formula	space group	functional	remark	result
GdSnTe	P4/nmm	r2SCAN meta-GGA	the magnetic order is undecided	energy of the lowest non-ferromagnetic order relative to the ferromagnetic state -2.2 meV per magnetic atom
Ce3VO6	R-3	r2SCAN+U	-	net magnetic moment μ 0.50 μB/atom
corundum-type Lu2S3	-	r2SCAN meta-GGA	-	aa component of the lattice thermal conductivity tensor at 300 K (BTE with r2SCAN force constants) 5.93 W/mK; κL along b at 300 K (r2SCAN, phonon BTE) 5.93 W/mK; lattice thermal conductivity along the c axis at 300 K (BTE, r2SCAN) 7.65 W/mK; r2SCAN BTE mean free path Λ50 at 50% thermal conductivity accumulation at 300 K 116.4 nm; r2SCAN-BTE orientationally averaged lattice thermal conductivity at 300 K in the isotopically pure limit 6.51 W/mK; proportion of heat-carrying phonon scattering due to four-phonon interactions in an r2SCAN BTE calculation at 300 K 6.2 %
Mg3TiNi2	Fd-3m	linear response in r2SCAN	-	electron-phonon coupling strength 0.19